1. sapphire (Al2O3), phosphorus-on-oxygen substitution (P_O), q = -1, defect density 1×10²⁰ cm⁻³, without phonon-carrier scattering, orientational average: r2SCAN + T-matrix and Boltzmann transport (remark: this method missed its lab check on dopants that give free carriers; the defect's scattering is probably a little low) phonon thermal conductivity at 200 K 48.1 W/(m·K), phonon thermal conductivity at 400 K 21.6 W/(m·K), phonon thermal conductivity at 600 K 14.8 W/(m·K)
2. 4H-SiC (space group P6_3mc, #186), molybdenum in an interstitial position (Mo_i), 4H polytype, neutral charge state, defect concentration 1 × 10²⁰ cm⁻³, directionally averaged: PBEsol (partly with r2SCAN force constants) + T-matrix and Boltzmann transport (remark: the same calculation in r2SCAN missed its lab check; from a small supercell, whose images affect the defect strongly; the force constants are rough) phonon thermal conductivity at 200 K 222 W/(m·K), phonon thermal conductivity at 400 K 107 W/(m·K), phonon thermal conductivity at 600 K 76.3 W/(m·K)
3. β-Ga2O3, phosphorus-on-oxygen substitution (P_O), three-coordinate oxygen site (two Ga_tet neighbors), defect charge +1, P relaxed off-center, electron–phonon scattering not included, 1 × 10²⁰ defects per cm³, isotropic average: PBEsol (partly with r2SCAN force constants) + T-matrix and Boltzmann transport (remark: the same calculation in r2SCAN missed its lab check on dopants that give free carriers; the defect's scattering is probably a little low) phonon thermal conductivity at 200 K 20.4 W/(m·K), phonon thermal conductivity at 400 K 10.3 W/(m·K), phonon thermal conductivity at 600 K 7.03 W/(m·K)
4. ZnInGaO4 (space group R3m), N on O's site, ordered model, (3 Ga + 1 Zn)-coordinated O site, charge -1, no free-carrier scattering, 1e20 defects/cm³, averaged over directions: HSE06 (partly with r2SCAN force constants) + T-matrix and Boltzmann transport (remark: the same calculation in r2SCAN missed its lab check on dopants that give free carriers; the defect's scattering is probably a little low; the real, disordered material conducts heat much less well) phonon thermal conductivity at 200 K 42.0 W/(m·K), phonon thermal conductivity at 400 K 17.2 W/(m·K), phonon thermal conductivity at 600 K 10.8 W/(m·K)